DFT results

compound  symmetry  theory  remark  formation energy [eV per atom]  experimental value
GaHg2AgTe4  I-42m  optPBE-vdW  -  -0.2  -
ZrSc2MgO  P4/mmm  HSE  -  -1.2  -
TiVGe  I4/mmm  rev-vdW-DF2  -  -0.5  -
Mo3V2Ta  Cmmm  HSE  doubtful: it includes the strain energy of another functional's geometry  -0.1  -
CdSeO4  Pmn21  DFT-LDA  doubtful: it includes the strain energy of another functional's geometry  -1.1  CdSeO4 (phase not stated): formation enthalpy = -151.3 kcal/mol, or -1.094 eV/atom (298 K)
Bi2MgO4  C2/m  r2SCAN+D3(BJ)-ATM  -  -1.8  -
CuPtLaCa  P3m1  r²SCAN  -  -0.6  -
RbCN  Pmmn  HSE  -  -0.3  RbCN (Fm-3m): formation enthalpy = -117 kJ/mol (298.15 K)